Calculated properties

With r2SCAN meta-GGA, we obtain for Ra2BiTaO6 (R-3) a mean atomic volume of 16.3 Å³/atom.

Calculations on LaPtF7 (P21/c) with r2SCAN meta-GGA yield a mean atomic volume of 15.8 Å³/atom.

Calculations on Ti4Ta2Sn3C3 (C2/c) with r2SCAN meta-GGA yield a mean atomic volume of 15.1 Å³/atom.

Calculations on AgAuSbTe3 (P21/m) with r2SCAN+rVV10 yield a mean atomic volume of 27.5 Å³/atom.

Calculations on SrPuO2(SeO3)2 (P-1) with r2SCAN+U yield a mean atomic volume of 16.6 Å³/atom.

Calculations on Y5AuSe4 (I4/m) with r2SCAN meta-GGA yield a mean atomic volume of 24.5 Å³/atom.

Calculations on CaAuInAl (Cmc21) with r2SCAN meta-GGA yield a mean atomic volume of 21.7 Å³/atom.

Calculations on K2AgMoBr6 (R-3m) with r2SCAN+U+rVV10 yield a mean atomic volume of 31.2 Å³/atom.